First-principles data

| crystal | case | method | remark | binding energy of occupied level 1 (counted from the highest, with levels of like energy grouped) [eV] | binding energy of occupied level 2 (counted from the highest, with levels of like energy grouped) [eV] | binding energy of occupied level 3 (counted from the highest, with levels of like energy grouped) [eV] | binding energy of occupied level 4 (counted from the highest, with levels of like energy grouped) [eV] | binding energy of occupied level 5 (counted from the highest, with levels of like energy grouped) [eV] | binding energy of occupied level 6 (counted from the highest, with levels of like energy grouped) [eV] |
|---|---|---|---|---|---|---|---|---|---|
| gaseous C2H5I | name: iodoethane | G0W0@ωB97X-D3(BJ)//ωB97X-D3(BJ) | - | 9.6 | 11.8 | 13.5 | 14.0 | 15.2 | 16.3 |
| gaseous SnMeCl2 | name: dichloro(methyl)tin | G0W0@ωB97X-D3(BJ)//ωB97X-D3(BJ) | not checked against measurements | 9.0 | 11.1 | 11.5 | 11.8 | 12.3 | 12.7 |
| gaseous ReF3 | name: rhenium trifluoride | G0W0@ωB97X-D3(BJ)//ωB97X-D3(BJ) | not checked against measurements | 8.4 | 9.4 | 9.8 | 15.9 | 16.2 | 17.0 |